ScMgRu4Ga2 in P4/mmm; DFT-r2SCAN; imaginary part of the interband dielectric function at 0.5 eV: 112; imaginary part of the interband dielectric function at 0.75 eV: 49; imaginary part of the interband dielectric function at 1 eV: 25; imaginary part of the interband dielectric function at 1.25 eV: 16; imaginary part of the interband dielectric function at 1.5 eV: 10; imaginary part of the interband dielectric function at 2 eV: 7.0